Calculated properties

Calculations on V5CN4 (R-3m) with GFN1-xTB (tight binding) yield an average volume per atom of 8.4 Å³/atom.